Calculated properties

crystal & symmetry & case & functional & remark & result \\
\hline
monoclinic HfO2 & P21/c & interstitial Ta, charge 0, spin 1/2, about C1 symmetry, nucleus: Hf with 7 O at 2.03 to 2.26 Å, 5.19 Å from the atom with the most spin & DD-PBE0 on HSE06 geometries & hardly checked against measurements for such a metal; the orbital term is left out, and may be large; the isotropic part lacks core polarization & isotropic ¹⁷⁷Hf hyperfine coupling a 11.2 MHz; axial ¹⁷⁷Hf hyperfine coupling b (A∥ = a + 2b) 0.48 MHz \\
otherwise H-passivated GaN(0001) slab in which one Si replaces the nearest like top-layer atom not bonded to the reactive site & - & reaction CH3* + H* → CH4(g) (recombinative desorption) at two neighbouring top atoms (Ga-CH3 and Ga-H), three-quarters of the surface atoms H-terminated, A = 1.05 nm² per cell & r²SCAN+rVV10 & not checked against measurements; includes a rearrangement after desorption; its electronic state is in doubt & desorption energy of the gaseous product -0.25 eV \\